Relaxed structures from a DFT study of a C vacancy near the interface of SiO2 on 4H-SiC(1-100)

They can include metastable forms and reference structures, such as a clean host or a free molecule. Learned potentials proposed many of the starting structures, and made any amorphous part.

A periodic cell (C79H4O69Si112, charge +2), relaxed in HSE06:
264
Lattice="12.3112 0 0 0 10.0772 0 -0.1149 0.7693 25.09" pbc="T T T"
Si 4.576 5.314 0.14
C 4.673 7.238 0.122
H 3.091 10.061 0.12
Si 7.668 5.234 0.189
C 1.549 7.236 0.214
C 7.824 7.164 0.191
Si 10.802 5.219 0.327
Si 1.535 5.342 0.299
C 10.787 7.134 0.339
C 6.128 4.617 1.03
Si 6.221 7.811 1.032
C 6.338 9.697 1.039
Si 0.046 2.696 1.119
Si 6.159 2.725 1.076
Si 3.084 2.823 1.099
Si 9.259 2.753 1.052
C 0.029 4.587 1.148
C 9.208 4.601 1.087
Si 3.119 7.8 1.106
C 3.111 9.674 1.148
C 12.231 9.681 1.131
C 3.087 4.717 1.159
Si 0.031 7.805 1.156
Si 9.271 7.749 1.251
C 7.749 2.096 1.945
Si 1.551 0.24 2.008
Si 4.68 0.249 1.96
C 1.578 2.128 1.996
C 4.625 2.138 1.953
C 10.757 2.091 1.965
Si 7.755 0.212 2.075
Si 10.766 0.207 2.097
C 6.198 7.154 2.822
Si 0.019 5.235 2.927
Si 6.15 5.248 2.852
Si 9.227 5.222 2.894
Si 3.093 5.285 2.927
C 0.017 7.139 2.907
C 3.103 7.173 2.886
C 9.254 7.126 2.958
C 4.661 9.671 3.739
Si 1.56 2.74 3.788
Si 4.626 2.74 3.761
Si 7.723 2.726 3.767
Si 10.772 2.724 3.782
C 1.555 4.628 3.81
C 4.631 4.63 3.775
C 7.689 4.612 3.756
C 10.771 4.611 3.776
Si 10.804 7.749 3.832
Si 1.561 7.774 3.799
Si 4.648 7.78 3.759
Si 7.698 7.753 3.805
C 7.733 9.645 3.806
C 10.773 9.641 3.825
C 1.543 9.664 3.772
C 6.177 2.105 4.626
Si 0.021 0.213 4.695
Si 3.099 0.213 4.655
Si 6.171 0.216 4.672
Si 9.251 0.206 4.726
C 0.004 2.106 4.653
C 3.095 2.108 4.653
C 9.247 2.098 4.671
C 4.634 7.149 5.538
Si 1.542 5.25 5.595
Si 7.695 5.24 5.561
Si 10.774 5.239 5.575
Si 4.624 5.25 5.561
C 1.546 7.145 5.574
C 7.702 7.135 5.563
C 10.785 7.132 5.585
Si 3.081 2.726 6.44
Si 6.169 2.723 6.421
C 6.156 4.61 6.43
C 9.238 4.612 6.449
C 3.085 9.652 6.432
C 6.172 9.653 6.438
Si -0.004 2.726 6.451
Si 9.246 2.725 6.465
C -0.009 4.614 6.465
C 3.087 4.617 6.464
Si 0.007 7.76 6.485
Si 3.092 7.762 6.458
Si 6.165 7.763 6.451
Si 9.242 7.758 6.473
C 0.003 9.65 6.461
C 9.25 9.648 6.477
C 1.53 2.097 7.315
C 4.629 2.096 7.282
C 7.7 2.097 7.316
Si 1.542 10.28 7.348
Si 4.624 10.278 7.322
C 10.784 2.104 7.361
Si 7.706 10.281 7.351
Si 10.787 10.283 7.379
Si 6.149 5.239 8.211
Si 9.235 5.242 8.243
C 3.084 7.134 8.241
C 6.169 7.133 8.213
C 9.238 7.135 8.24
Si -0.025 5.24 8.262
Si 3.079 5.238 8.262
C -0.012 7.133 8.261
Si 4.623 2.718 9.049
Si 1.513 2.709 9.099
Si 7.69 2.721 9.097
C 1.511 4.601 9.125
C 4.633 4.607 9.139
C 7.681 4.608 9.071
Si 4.644 7.745 9.118
Si 1.535 7.755 9.139
Si 7.7 7.762 9.128
C 1.524 9.642 9.128
C 4.623 9.63 9.085
C 7.709 9.648 9.117
Si 10.778 2.725 9.163
C 10.752 4.617 9.186
Si 10.755 7.759 9.167
C 10.783 9.649 9.153
C 3.08 2.058 9.876
C 6.135 2.083 9.928
C 9.221 2.092 9.991
Si 3.085 10.238 9.983
Si 6.153 10.276 9.968
Si 9.243 10.286 10.033
C 0.01 2.105 10.077
Si -0.002 10.277 10.075
Si 7.663 5.245 10.826
Si 1.494 5.243 10.904
C 1.527 7.135 10.918
C 4.679 7.122 10.9
C 7.699 7.145 10.907
Si 4.664 5.229 10.961
Si 10.73 5.264 11.003
C 10.725 7.158 10.971
Si 3.055 2.707 11.581
Si 6.085 2.685 11.689
C 3.048 4.595 11.719
C 6.155 9.685 11.731
Si 9.224 2.694 11.768
C 6.223 4.559 11.839
C 9.13 4.573 11.766
Si 3.125 7.702 11.754
Si -0.025 7.758 11.812
Si 6.189 7.811 11.799
C 3.091 9.576 11.765
C 9.243 9.707 11.829
Si 0.004 2.758 11.895
C -0.038 4.652 11.916
Si 9.188 7.83 11.854
C -0.011 9.628 11.887
C 1.63 2.058 12.617
C 4.53 2.101 12.567
C 7.619 2.124 12.611
Si 4.608 10.287 12.623
C 10.752 2.103 12.686
Si 1.586 10.232 12.666
Si 7.661 10.335 12.652
Si 10.774 10.315 12.811
O 8.708 4.946 13.122
O 3.291 6.927 13.206
O 12.206 7.082 13.312
Si 2.988 5.338 13.429
O 6.392 7.487 13.423
Si 7.169 4.448 13.512
O 8.979 7.571 13.484
Si 0.069 5.487 13.627
H 10.685 2.514 13.702
O 7.332 2.834 13.849
O 2.127 2.538 13.898
H 4.649 9.83 14.026
Si 3.765 2.783 14.103
O 1.564 5.256 14.178
O 1.739 9.738 14.202
O 7.608 9.715 14.164
O 3.997 4.407 14.312
Si 7.653 8.088 14.302
O 10.818 9.941 14.425
O 11.398 5.021 14.845
O 6.674 5.08 14.887
O 4.167 2.081 15.477
O 2.75 7.775 15.745
Si 1.758 9.068 15.663
O 7.619 7.789 15.899
O 0.223 8.694 16.028
Si 11.118 9.479 15.959
Si 11.273 4.638 16.412
Si 6.076 5.138 16.384
O 5.067 6.409 16.421
O 10.852 3.079 16.607
O 9.93 8.582 16.563
O 2.321 10.159 16.734
Si 3.963 7.509 16.799
Si 4.141 2.789 16.929
O 5.359 3.819 16.974
O 11.206 0.605 17.052
O 4.626 8.987 17.093
O 2.801 3.652 17.189
O 0.382 4.829 17.195
O 10.076 5.428 17.153
Si 8.478 8.301 17.203
O 7.365 5.164 17.344
Si 11.434 2.036 17.688
Si 3.615 10.126 17.713
O 4.251 1.52 17.936
Si 1.399 3.799 17.938
O 7.786 9.614 17.943
O 0.68 2.341 17.968
Si 8.743 5.493 18.059
O 3.235 7.06 18.184
O 8.6 7.109 18.343
O 10.747 2.273 19.2
O 3.174 9.556 19.171
O 8.862 4.338 19.29
O 1.657 4.239 19.471
Si 3.319 7.976 19.511
Si 8.01 10.149 19.475
O 9.593 9.788 19.616
O 7.886 1.756 19.845
O 4.804 7.732 20.1
Si 8.446 3.211 20.399
O 2.082 7.563 20.445
O 11.683 8.132 20.367
O 7.005 9.285 20.446
Si 10.666 9.339 20.726
Si 11.183 2.121 20.751
Si 1.106 4.333 20.971
Si 6.085 8.035 21.011
Si 0.628 7.352 21.087
O 11.546 10.675 21.075
O -0.028 3.167 21.24
O 0.353 5.757 21.154
O 6.931 6.65 21.186
O 9.669 2.493 21.623
O 7.786 4.165 21.559
O 9.649 9.035 21.937
O 2.378 4.103 21.975
Si 7.782 5.703 22.179
O 9.212 6.496 22.382
O 5.487 8.298 22.48
O 0.681 7.974 22.565
Si 9.352 7.972 23.077
O 3.001 9.1 23.133
Si 9.247 1.984 23.416
O 7.809 1.234 23.529
Si 2.765 4.53 23.487
Si 1.47 8.867 23.629
Si 4.552 8.979 23.578
O 5.175 10.508 23.64
O 10.54 1.084 23.746
O 4.12 5.441 23.728
O 7.289 5.566 23.72
O 0.789 10.363 23.664
O 1.496 5.465 23.898
O 7.988 8.36 23.918
H 10.756 5.631 23.992
O 10.634 8.229 24.044
Si 6.361 1.206 24.411
Si 12.011 1.12 24.514
O 9.212 3.179 24.498
O 2.901 3.287 24.554
O -0.032 2.724 24.721
O 6.056 2.786 24.674

A periodic cell (C79H4O69Si112, charge +1, net moment 1 μB), relaxed in HSE06:
264
Lattice="12.3112 0 0 0 10.0772 0 -0.1149 0.7693 25.09" pbc="T T T"
Si 7.635 5.178 0.209
Si 4.528 5.271 0.188
C 7.78 7.12 0.222
C 4.614 7.186 0.173
H 3.039 10.02 0.192
Si 1.481 5.28 0.33
C 1.489 7.173 0.267
Si 10.738 5.155 0.379
C 10.742 7.076 0.391
Si 6.096 2.682 1.144
Si 3.028 2.775 1.123
C 6.085 4.572 1.066
Si 6.163 7.759 1.08
Si 12.291 2.631 1.159
Si 9.183 2.695 1.176
C 9.152 4.548 1.158
C 12.288 4.526 1.187
C 3.036 4.667 1.199
Si 3.061 7.748 1.15
Si 12.293 7.746 1.218
C 3.046 9.62 1.215
C 6.207 9.636 1.191
C 12.203 9.617 1.231
Si 9.221 7.713 1.285
C 7.666 2.048 2.046
C 10.708 2.037 2.046
C 1.524 2.077 2.034
C 4.555 2.092 2.012
Si 1.498 0.188 2.07
Si 4.598 0.197 2.051
Si 7.672 0.168 2.146
Si 10.715 0.152 2.154
Si 6.109 5.201 2.89
Si 9.179 5.183 2.941
C 3.056 7.125 2.934
C 6.154 7.101 2.87
Si 3.046 5.237 2.962
Si 12.284 5.181 2.965
C 9.208 7.086 3
C 12.284 7.083 2.966
Si 1.513 2.694 3.822
Si 4.57 2.698 3.806
Si 7.664 2.682 3.833
Si 10.728 2.677 3.836
C 1.511 4.581 3.85
C 4.586 4.587 3.814
C 7.643 4.57 3.809
C 10.727 4.566 3.822
Si 1.517 7.729 3.844
Si 4.603 7.735 3.802
Si 7.655 7.709 3.847
C 1.499 9.619 3.835
C 4.598 9.625 3.817
Si 10.757 7.705 3.875
C 7.682 9.599 3.871
C 10.724 9.594 3.882
Si 3.048 0.171 4.713
Si 6.119 0.174 4.724
Si 12.286 0.171 4.739
C 3.043 2.066 4.7
C 6.118 2.063 4.683
C 9.2 2.056 4.723
C 12.274 2.064 4.701
Si 9.204 0.164 4.772
Si 1.504 5.21 5.628
Si 4.586 5.212 5.595
Si 7.656 5.203 5.601
Si 10.736 5.201 5.611
C 1.51 7.105 5.618
C 4.597 7.108 5.581
C 7.664 7.096 5.607
C 10.746 7.092 5.63
Si 3.039 2.691 6.475
Si 6.124 2.688 6.463
Si 9.207 2.689 6.503
Si 12.271 2.691 6.486
C 3.05 4.581 6.498
C 6.117 4.574 6.468
C 9.201 4.576 6.487
C 12.266 4.578 6.501
Si -0.03 7.724 6.519
Si 3.057 7.726 6.494
Si 6.129 7.728 6.489
Si 9.205 7.723 6.51
C 3.045 9.615 6.483
C 6.131 9.616 6.485
C 9.211 9.611 6.521
C 12.277 9.614 6.503
C 4.587 2.062 7.321
C 1.492 2.064 7.352
C 7.661 2.063 7.352
C 10.748 2.072 7.396
Si 1.505 10.248 7.382
Si 4.585 10.246 7.361
Si 7.667 10.248 7.384
Si 10.75 10.251 7.409
Si 6.118 5.21 8.24
C 6.14 7.102 8.249
Si 3.05 5.209 8.288
Si 9.206 5.213 8.272
Si 12.258 5.211 8.289
C 3.059 7.103 8.273
C 9.207 7.105 8.276
C 12.27 7.104 8.294
Si 1.482 2.684 9.126
Si 4.59 2.692 9.078
Si 7.66 2.695 9.124
C 1.485 4.574 9.147
C 7.652 4.581 9.094
Si 4.619 7.719 9.149
C 4.593 9.602 9.12
C 7.677 9.62 9.146
Si 10.75 2.7 9.19
C 4.604 4.58 9.165
C 10.724 4.591 9.211
Si 1.511 7.729 9.158
Si 7.671 7.734 9.16
Si 10.727 7.734 9.193
C 1.498 9.616 9.154
C 10.755 9.624 9.178
C 3.049 2.033 9.902
C 6.106 2.057 9.95
C 9.193 2.067 10.015
Si 3.057 10.214 10.009
Si 6.124 10.252 9.993
Si 9.214 10.262 10.047
C -0.017 2.085 10.104
Si -0.025 10.259 10.087
Si 7.644 5.223 10.843
Si 1.477 5.223 10.917
C 1.515 7.114 10.929
C 4.663 7.102 10.929
C 7.676 7.122 10.937
Si 4.644 5.209 10.979
Si 10.712 5.246 11.021
C 10.706 7.139 10.994
Si 3.032 2.688 11.602
Si 6.064 2.666 11.704
C 3.029 4.576 11.733
Si 9.206 2.676 11.789
C 6.202 4.538 11.844
C 9.115 4.554 11.778
Si 3.106 7.685 11.772
Si -0.033 7.753 11.806
Si 6.172 7.797 11.833
C 3.071 9.557 11.787
C 6.134 9.67 11.754
C 9.217 9.687 11.83
Si -0.015 2.742 11.923
C -0.051 4.639 11.924
Si 9.168 7.811 11.876
C -0.021 9.616 11.877
C 1.613 2.041 12.646
C 4.511 2.082 12.576
C 7.6 2.116 12.624
Si 4.588 10.271 12.643
C 10.732 2.077 12.706
Si 1.567 10.213 12.684
Si 7.645 10.328 12.66
Si 10.758 10.282 12.783
O 8.688 4.936 13.127
O 3.275 6.912 13.221
O 12.238 7.095 13.303
Si 2.981 5.323 13.439
Si 7.148 4.438 13.508
O 6.382 7.507 13.46
O 8.963 7.564 13.504
Si 0.077 5.501 13.611
H 10.663 2.466 13.731
O 2.122 2.515 13.925
O 7.309 2.828 13.861
H 4.626 9.822 14.049
Si 3.762 2.771 14.111
O 1.558 5.234 14.181
O 1.725 9.708 14.213
O 7.606 9.732 14.175
O 3.998 4.395 14.305
Si 7.653 8.107 14.331
O 10.815 9.812 14.349
O 6.62 5.12 14.834
O 11.383 5.101 14.805
O 4.207 2.087 15.476
O 2.791 7.745 15.745
Si 1.76 9.002 15.662
O 7.659 7.856 15.927
Si 11.193 9.426 15.879
O 0.234 8.527 15.957
Si 11.347 4.712 16.373
Si 6.107 5.171 16.362
O 11.025 3.13 16.465
O 5.074 6.417 16.456
O 9.958 8.729 16.622
O 11.557 0.654 16.735
O 2.287 10.104 16.739
Si 3.988 7.535 16.83
Si 4.213 2.849 16.904
O 5.503 3.794 16.952
O 2.974 3.872 17.077
O 0.467 4.957 17.128
O 10.147 5.487 17.105
O 4.626 9.033 17.086
O 7.441 5.297 17.211
Si 8.505 8.392 17.238
Si 11.724 2.052 17.442
O 0.952 2.458 17.708
Si 3.595 10.163 17.703
Si 1.555 3.957 17.82
O 4.187 1.581 17.916
Si 8.796 5.571 17.987
O 7.78 9.674 17.98
O 3.257 7.123 18.222
O 8.664 7.174 18.33
O 11.059 2.102 18.906
O 8.85 4.412 19.137
O 3.193 9.621 19.179
O 1.845 4.373 19.355
Si 3.333 8.047 19.549
Si 8.014 10.236 19.513
O 9.577 9.802 19.662
O 7.909 1.822 19.814
O 4.81 7.803 20.151
Si 8.569 3.303 20.302
O 11.692 8.206 20.404
Si 11.312 2.201 20.493
O 2.083 7.664 20.475
O 7.001 9.357 20.489
Si 1.236 4.37 20.846
Si 10.667 9.42 20.779
O 9.962 2.907 21.035
O 0.242 3.103 20.973
O 0.414 5.763 21.044
O 11.505 0.702 21.089
Si 0.621 7.371 21.079
Si 6.094 8.105 21.069
O 6.927 6.719 21.261
O 7.816 4.224 21.458
O 2.446 4.171 21.943
O 9.686 9.054 22.011
Si 7.805 5.698 22.169
O 9.236 6.492 22.368
O 5.463 8.373 22.531
O 0.641 7.878 22.605
Si 9.366 7.944 23.101
O 2.919 9.022 23.182
Si 2.743 4.511 23.493
Si 4.467 8.943 23.637
Si 9.057 1.754 23.69
O 7.325 5.521 23.729
Si 1.387 8.794 23.676
O 0.685 10.277 23.726
O 4.091 5.42 23.772
O 4.984 10.494 23.797
O 1.455 5.411 23.926
O 7.989 8.262 23.948
O 7.679 0.915 23.982
H 10.666 5.552 24.047
O 10.387 0.881 24.1
O 10.641 8.141 24.094
Si 11.926 1.025 24.616
Si 6.191 1.119 24.6
O 2.859 3.263 24.57
O 9.063 3.037 24.697
O -0.105 2.638 24.777
O 5.956 2.725 24.761

A periodic cell (C79H4O69Si112, charge +1, net moment 1 μB), relaxed in HSE06:
264
Lattice="12.3112 0 0 0 10.0772 0 -0.1149 0.7693 25.09" pbc="T T T"
Si 7.581 5.114 0.218
Si 4.508 5.245 0.209
C 1.467 7.145 0.249
C 4.591 7.16 0.197
H 3.013 9.979 0.181
Si 10.718 5.067 0.328
Si 1.458 5.252 0.322
C 10.769 6.983 0.391
C 7.639 6.946 0.536
Si 3.001 2.752 1.121
C 9.129 4.408 1.075
C 6.042 4.528 1.094
C 6.219 9.62 1.113
Si 9.148 2.528 1.2
Si 12.273 2.603 1.172
Si 6.054 2.657 1.177
C 12.268 4.488 1.178
C 3.007 4.641 1.204
Si 9.194 7.648 1.176
Si 3.031 7.717 1.152
Si 6.101 7.728 1.151
Si 12.28 7.705 1.23
C 3.021 9.589 1.207
C 12.149 9.584 1.163
Si 1.465 0.157 2.05
Si 4.579 0.172 2.03
C 1.503 2.045 2.037
C 4.517 2.06 2.024
Si 7.635 0.148 2.148
C 7.609 2.02 2.095
C 10.704 2.001 2.077
Si 10.699 0.123 2.15
Si 9.161 5.128 2.893
Si 6.078 5.182 2.904
C 3.031 7.099 2.94
C 6.094 7.085 2.932
C 9.208 7.051 2.945
Si 3.021 5.211 2.968
Si 12.264 5.154 2.956
C 12.28 7.058 2.976
Si 1.491 2.667 3.826
Si 4.543 2.672 3.817
Si 10.713 2.653 3.846
C 10.704 4.54 3.81
C 4.559 4.56 3.824
C 7.626 4.551 3.8
Si 4.565 7.714 3.831
Si 7.647 7.672 3.831
C 1.471 9.595 3.821
C 4.58 9.604 3.805
Si 7.633 2.664 3.853
C 1.487 4.554 3.85
Si 1.499 7.704 3.853
Si 10.736 7.668 3.86
C 7.661 9.564 3.863
C 10.707 9.559 3.874
Si 6.1 0.149 4.722
Si 12.264 0.145 4.736
Si 3.025 0.151 4.703
C 3.018 2.043 4.708
C 6.091 2.04 4.698
C 9.179 2.033 4.728
C 12.256 2.038 4.71
Si 9.184 10.216 4.763
Si 1.486 5.189 5.628
Si 4.565 5.191 5.601
Si 7.645 5.185 5.595
Si 10.716 5.18 5.603
C 1.496 7.084 5.626
C 4.571 7.088 5.602
C 7.657 7.075 5.601
C 10.728 7.07 5.623
Si 3.02 2.671 6.481
Si 6.105 2.67 6.47
Si 9.191 2.668 6.506
Si 12.255 2.671 6.49
C 3.031 4.561 6.503
C 6.104 4.557 6.466
C 9.187 4.555 6.485
C 12.247 4.559 6.498
Si 3.038 7.707 6.506
Si 6.117 7.707 6.487
Si 9.192 7.703 6.507
Si 12.263 7.704 6.517
C 3.027 9.597 6.477
C 6.116 9.595 6.484
C 9.195 9.592 6.516
C 12.26 9.593 6.501
C 4.569 2.045 7.327
C 1.475 2.047 7.358
C 7.645 2.045 7.355
C 10.732 2.053 7.4
Si 1.488 10.231 7.38
Si 4.57 10.228 7.358
Si 7.654 10.23 7.383
Si 10.735 10.233 7.408
Si 6.108 5.195 8.239
Si 3.037 5.194 8.291
Si 9.194 5.197 8.269
Si 12.244 5.196 8.286
C 3.047 7.088 8.282
C 6.132 7.087 8.251
C 9.197 7.089 8.277
C 12.257 7.088 8.295
Si 1.47 2.671 9.129
Si 4.577 2.678 9.082
Si 7.649 2.68 9.124
C 1.472 4.561 9.148
C 7.642 4.567 9.095
C 4.582 9.588 9.119
C 7.667 9.605 9.148
Si 10.739 2.686 9.191
C 4.594 4.567 9.166
C 10.713 4.578 9.211
Si 1.499 7.717 9.159
Si 4.61 7.705 9.152
Si 7.662 7.72 9.163
Si 10.716 7.721 9.195
C 1.486 9.603 9.153
C 10.744 9.61 9.18
C 3.036 2.022 9.905
C 6.096 2.045 9.952
C 9.182 2.054 10.016
Si 3.046 10.203 10.007
Si 6.115 10.24 9.994
C -0.028 2.075 10.109
Si -0.035 10.249 10.088
Si 9.205 10.249 10.051
Si 7.638 5.213 10.842
Si 1.469 5.215 10.915
C 1.508 7.106 10.928
C 4.658 7.093 10.935
C 7.671 7.112 10.944
Si 4.639 5.199 10.98
Si 10.707 5.237 11.018
C 10.699 7.13 10.999
Si 3.024 2.68 11.602
Si 6.059 2.659 11.703
C 3.022 4.569 11.732
Si 9.201 2.667 11.786
C 6.199 4.531 11.849
C 9.112 4.544 11.771
Si 3.099 7.677 11.773
Si -0.037 7.75 11.803
Si 6.168 7.788 11.843
C 3.065 9.549 11.784
C 6.129 9.66 11.757
C 9.213 9.678 11.839
Si -0.02 2.736 11.929
C -0.056 4.634 11.924
Si 9.163 7.802 11.886
C -0.027 9.612 11.881
C 4.507 2.074 12.569
C 7.595 2.109 12.624
Si 4.582 10.264 12.641
C 1.611 2.034 12.655
C 10.725 2.074 12.708
Si 1.565 10.205 12.686
Si 7.639 10.322 12.663
Si 10.756 10.281 12.793
O 8.693 4.93 13.121
O 3.264 6.91 13.226
O -0.06 7.102 13.302
Si 2.978 5.318 13.437
Si 7.156 4.433 13.509
O 6.381 7.507 13.474
O 8.96 7.563 13.518
Si 0.079 5.508 13.604
H 10.651 2.465 13.732
O 2.131 2.505 13.932
O 7.309 2.822 13.862
H 4.617 9.818 14.047
Si 3.771 2.769 14.103
O 1.555 5.222 14.18
O 1.736 9.688 14.209
O 7.601 9.734 14.181
O 4.008 4.394 14.293
Si 7.651 8.111 14.347
O 10.831 9.841 14.371
O 6.67 5.121 14.849
O 11.375 5.147 14.797
O 4.249 2.098 15.464
Si 1.775 9.015 15.673
O 2.797 7.751 15.795
Si 11.2 9.455 15.905
O 7.663 7.882 15.951
O 0.247 8.565 15.986
O 11.06 3.144 16.389
Si 11.359 4.734 16.355
Si 6.145 5.196 16.37
O 5.125 6.456 16.418
O 9.968 8.735 16.628
O 2.31 10.144 16.718
O 11.523 0.669 16.806
Si 4.046 7.569 16.826
Si 4.233 2.878 16.882
O 5.512 3.831 16.956
O 2.977 3.886 17.014
O 4.659 9.084 17.048
O 0.477 4.971 17.119
O 10.161 5.49 17.109
O 7.46 5.306 17.254
Si 8.52 8.413 17.26
Si 11.723 2.105 17.428
O 0.962 2.472 17.695
Si 3.622 10.204 17.675
Si 1.577 3.969 17.789
O 4.203 1.622 17.906
Si 8.826 5.588 18.011
O 7.823 9.698 18.032
O 3.422 7.144 18.264
O 8.694 7.192 18.348
O 11.04 2.306 18.875
O 3.227 9.657 19.15
O 8.922 4.446 19.176
O 1.918 4.386 19.314
Si 8.131 10.303 19.54
Si 3.471 8.109 19.56
O 9.711 9.893 19.606
O 7.987 1.883 19.856
O 11.957 8.283 20.125
O 4.949 7.988 20.185
Si 8.667 3.362 20.369
Si 11.381 2.28 20.454
O 2.284 7.655 20.524
O 7.189 9.423 20.59
Si 10.94 9.48 20.564
Si 1.308 4.431 20.804
O 11.765 0.76 20.862
O 0.27 3.212 20.955
O 0.501 5.835 20.961
Si 0.762 7.431 20.977
O 10.014 2.843 21.117
Si 6.221 8.204 21.129
O 6.99 6.774 21.256
O 8.026 4.372 21.532
O 2.493 4.209 21.92
O 10.139 9.014 21.864
Si 7.825 5.824 22.265
O 0.637 7.969 22.486
O 5.62 8.432 22.625
O 9.047 6.843 22.751
O 2.951 8.879 23.146
Si 9.676 8.272 23.157
O 7.43 1.106 23.511
Si 2.743 4.513 23.487
Si 1.403 8.765 23.645
O 10.559 0.96 23.681
O 7.221 5.482 23.739
Si 4.478 8.912 23.658
O 0.812 10.299 23.726
O 4.086 5.417 23.784
O 4.834 10.511 23.813
O 1.445 5.406 23.907
H 10.696 5.456 23.999
Si 8.97 0.964 24.061
O 10.959 8.071 24.125
O 8.826 9.345 24.11
Si 11.968 1.03 24.523
Si 6.106 1.157 24.487
O 2.839 3.258 24.561
O -0.114 2.634 24.782
O 5.896 2.741 24.778
O 8.984 2.34 24.956
